{"compound": "Bi₃Ni(010) surface", "space_group": "Pnma", "system": "10.2-Å-thick slab", "method": "PBEsol", "density of states within about 0.2 eV of the Fermi energy [states/eV per atom]": 0.375}
{"compound": "Rh₅ScMg₄(110) surface", "space_group": "P4/mmm", "system": "8.8-Å-thick slab", "method": "r2SCAN+SOC", "density of states within about 0.2 eV of the Fermi energy [states/eV per atom]": 0.605}